Ga,F-codoped polar orthorhombic Hf0.5Zr0.5O2 (Pca2₁) with Ga on 3.12% of cation sites and F on 1.56% of anion sites, stress-free, one quasi-random Zr16Hf15GaO63F cell, single domain, axis 1 the long one and 3 along the polarization as counted from fluorite
functional: r2SCAN+rVV10
clamped-ion piezoelectric constant e33: 0.62 C/m²
internal-strain part of the piezoelectric constant e33: -2.18 C/m²
clamped-ion elastic constant C33: 439 GPa